Calculated properties

B2BaO6Sn (R-3) was studied in HSE, where its smallest vertical energy difference, up to 5 eV, between the electron band and the next band near the conduction band edge in HSE06 equals 2.14 eV. Within HSE, O6Si2Ti (P6/mcc) is found to have a heat of formation of -3.0 eV per atom. The (01-12) surface plane of Re3Sc2Ta (R-3m) was studied in r²SCAN, where its surface energy equals 2.8 J/m². Within r²SCAN, hcp Ir (P6_3/mmc) is found to have a heat of formation of 0.1 eV per atom. Within r²SCAN, AcAl4 (I4/mmm) is found to have a shear modulus G of 35 GPa and an elastic modulus of 91 GPa. Within r²SCAN, the (001) surface plane of CuPt4W2 (I4/mmm) is found to have a surface energy of 1.7 J/m². The (510) surface of Mg5Zn2O7 (Cmc21) was studied in r²SCAN, where its surface energy equals 1.4 J/m². Within r²SCAN+rVV10, the (100) surface plane of Nb2O5 (C2/m) is found to have a surface energy of 0.2 J/m². The (011) surface plane of CoMnNb (Imma) was studied in r²SCAN, where its surface energy equals 2.4 J/m². Within r²SCAN, NbMo4As4 (I4/m) is found to have a heat of formation of -0.4 eV per atom. Within r²SCAN, the (0001) surface plane of C3Hg2Zr4 (P-3m1) (remark: on (0001), next to Hg) is found to have a r2SCAN activation energy for H2 dissociation from the gas phase of 0.99 eV, a transition-state energy E_TS for dissociative adsorption of H2 (r²SCAN) of 0.99 eV and a final-state energy for H2 dissociation onto adjacent sites (r2SCAN) of 0.52 eV. Within r²SCAN, ThNbGe (P4/nmm) is found to have a heat of formation of -0.6 eV per atom. O15Sr5Ta4 (P-3m1) was studied in r²SCAN, where its depth of the electron polaron state below the conduction band minimum equals 0.98 eV, its electron self-trapping energy equals 0.33 eV and its self-trapping energy of a metal- or metalloid-centered electron polaron equals 0.33 eV. Within r²SCAN, the (10-12) surface plane of N4O2Ti9 (P-3c1) is found to have a work function φ of 3.1 eV. PtBr2F2 (P21/c) was studied in rev-vdW-DF2, where its volume per atom equals 20 Å^3/atom. B2GeTa2 (Pmmn) was studied in r²SCAN, where its net spin moment equals 0.0 Bohr magnetons per atom. Ag16Hg6NaO32Si8Tc (C2) was studied in HSE, where its calculated min. direct gap equals 1.58 eV. Within r²SCAN, against HSE06's band edges, a magnesium atom occupying a scandium lattice site (Mg(Sc)) in LaS3Sc (Pnma) is found to have a donor ionisation energy (E_C − E_D) of 2.63 eV, a depth of the impurity acceptor level above the top of the valence band of 0.16 eV and a depth of the defect's deepest level from the nearer band edge of 0.16 eV. Be7Cu15NaSi8Te32Zn (P1) was studied in r²SCANh, where its calculated bandgap equals 0.9 eV. The (101) surface plane of O6ScTi8 (P2/c) was studied in r²SCAN, where its work function φ equals 3.4 eV. Within GGA-PBEsol, Ti4Os5Si (P4/mmm) is found to have a heat of formation of -0.7 eV per atom. Within r²SCAN, Co2MoNbSi2 (Pmn2_1) is found to have a shear modulus G of 129 GPa and an elastic modulus of 328 GPa. Within r²SCAN+rVV10, Nb6Se13Ti (Pm) is found to have a volume per atom of 27 Å^3/atom. Within r²SCAN, AlZr3Si2Se3 (P21/m) is found to have a calculated bandgap of 0.0 eV.